Calculated properties

At the RPBE//r2SCAN+rVV10 level, the reaction Si-H* + Zr(NMe2)4 → Si-Zr(NMe2)3* + HNMe2 (ligand exchange on a hydrogen-ended surface) on Si(100)-(2×1), with one H on each dimer atom (1.18 nm² cell) (remark: not checked against measurements) shows a precursor-state adsorption energy before reaction (negative = bound) of 0.52 eV, an energy of reaction between isolated reactants and isolated products of 0.58 eV, a reaction energy excluding product desorption (separated reactants to adsorbed products) of 1.04 eV and an energy needed to release the adsorbed product into the gas phase of -0.45 eV.
At the r2SCAN+rVV10 level, the reaction O-Zr(NMe2)3* + H2O → O-Zr(NMe2)2(OH)* + HNMe2 (co-reactant's ligand exchange; following O-H* + Zr(NMe2)4 → O-Zr(NMe2)3* + HNMe2; the grafted Zr is bonded to one O and one OH of the surface) on α-cristobalite SiO2(101) with 4.9 single silanols per nm² (1.63 nm² cell) (remark: not checked against measurements; the starting surface has a lower form) shows a precursor-state adsorption energy before reaction (negative = bound) of -0.79 eV and an E<sub>rxn</sub> at the most stable site found (separated products vs. separated reactants) of -0.66 eV.
At the RPBE//r2SCAN+rVV10 level, the etch step (*Ge)2(*SiH)GeH + HCl(g) → (*Ge)(*SiH)GeHCl + *GeH (HCl breaking the Ge-Ge back bond) on Si<sub>0.5</sub>Ge<sub>0.5</sub>(100)-(2×1) with one H per dimer atom (1.22 nm² supercell) (remark: not checked against measurements; one random arrangement of the alloy) shows an adsorption energy of the unreacted molecule (negative = exothermic) of 0.14 eV and a product energy with respect to the separated reactants of 0.46 eV.